{"compound": "(101) surface of α-cristobalite SiO₂ with 4.9 chlorine atoms per square nanometer", "system": "etch step (*O)3SiCl + Cl2(g) → (*O)2SiCl2 + *OCl (Cl2 breaking the Si-O back bond), lateral cell size: 1.63 nm²", "method": "HSE06-D3(BJ)//r2SCAN+rVV10", "remark": "r2SCAN+rVV10 missed its lab check on barriers; a lower path may exist", "intrinsic activation barrier (referenced to the adsorbed reactants) [eV]": 3.28, "ΔE‡ measured from the separated reactants [eV]": 3.00, "activation energy of the reverse reaction [eV]": 0.79, "effective activation energy E_a,eff (greatest rise from any state to any later state) [eV]": 3.28}
{"compound": "otherwise clean Si(001)-2×1 under +1.5% in-plane strain", "system": "reaction SiH2* → SiH* + H* (decomposition of an adsorbed fragment; the group's H moves to a surface Si atom that is two bonds from its site) bridging the two atoms of one dimer (Si and Si), 2.44 nm² simulation cell", "method": "rev-vdW-DF2//r2SCAN+rVV10", "remark": "r2SCAN+rVV10 missed its lab check on barriers; the path was followed in a higher electronic state", "activation energy E_a [eV]": 1.01, "reverse reaction barrier [eV]": 0.86}
{"compound": "mixed SH- and H-terminated Ge(100)-(2×1), one of each on every dimer, SH all on one side of the dimer row", "system": "reaction S-H* + Ti(NMe2)4 → S-Ti(NMe2)3* + HNMe2 (first ligand exchange), 1.28 nm² simulation cell", "method": "r2SCAN+rVV10", "remark": "this method missed its lab check on barriers; no saddle was found; the barrier from the intact adsorbed state is unknown", "barrier height with respect to the start of the path [eV]": 0.00, "E_a,overall incl. desorption (largest energy increase from any state to a later one) [eV]": 0.55}
{"compound": "Si₀.₅Ge₀.₅(100)-p(2×2) buckled-dimer surface, no adsorbates", "system": "etch step (*Ge)2(*SiCl)GeCl → (*Ge)2GeCl2 + *Si (Cl moving from its neighbour; once the site has reacted with 1 Cl2), lateral cell size: 1.22 nm²", "method": "rev-vdW-DF2//r2SCAN+rVV10", "remark": "r2SCAN+rVV10 missed its lab check on barriers; one random arrangement of the alloy", "reaction barrier [eV]": 1.76}